Calculated properties

Formula, Case, Method, Remark, Result
initially clean W(110) after adsorption of 14.2 F atoms per nm², "reaction HF(g) → F(surface) + 1/2 H2(g), A = 0.85 nm² per surface cell", r2SCAN+rVV10, this method missed its lab check, mean reaction energy (from zero up to this coverage) -1.35 eV
amorphous SiO2 with 2.1 OSiMe3 and 2.1 OH per nm², "etch step (*O)3Si(OH) + H2O(g) → (*O)2Si(OH)2 + *OH (H2O breaking the Si-O back bond), at the Si that starts bonded to O at 1.60, O at 1.61, O at 1.62 and O at 1.65 Å, whose 1.65 Å bond breaks, 1.45 nm² cell", HSE06-D3(BJ)//r2SCAN+rVV10, r2SCAN+rVV10 missed its lab check on barriers; a higher saddle may lie on the way; one patch of a glass that a learned potential made; one site of one small amorphous model, activation barrier (from the adsorbed state) 1.57 eV; transition-state energy (relative to the separated reactants) 1.09 eV; reverse barrier 1.13 eV
rhombohedral GeTe, "Ni_Ge defect, at the chemical-potential limit giving the lowest formation energy, Δμ(Ni) = -0.57 eV, Δμ(Ge) = 0 eV (elemental references)", r2SCAN+rVV10 with HSE06 band edges, not checked against measurements, formation energy with Fermi level at valence band top (charge 0) 1.09 eV; formation energy with Fermi level at valence band top (charge -2) 1.49 eV; formation energy with Fermi level in mid gap 0.77 eV
non-crystalline In–Ga–Zn oxide with [In]:[Ga]:[Zn] = 5:1:6, "O atom (bonded to 3 In and 1 Zn; 2.53 Å from the defect) at interstitial H (charge -1; as a hydroxyl; nearest metals In at 2.2 Å, Zn at 2.4 Å, Zn at 2.5 Å, In at 2.5 Å and In at 2.9 Å)", LAK on r2SCAN geometries, "such values missed their lab check; a learned potential made the glass; metals trap two of the electrons, and in HSE06 such forms are almost never as stable as charge +1; includes a lasting rearrangement of the glass", quadrupole coupling C_Q of ¹⁷O 2.48 MHz